First-principles data

| compound | symmetry | system | theory | remark | result |
|---|---|---|---|---|---|
| cubic RuSi | Pm3̄m | Cl-for-Si substitution (Cl_Si) | r²SCAN + defect scattering theory | not checked against measurements; may not be converged with the cell's size | specific residual resistivity (dilute limit) 22.7 μΩ cm per at.% |
| trigonal Al₃Cu₂ | P3̄m1 | O interstitial (Oᵢ) | LAK + defect scattering theory | not checked against measurements | orientationally averaged specific residual resistivity (dilute limit) 20.3 μΩ cm per at.% |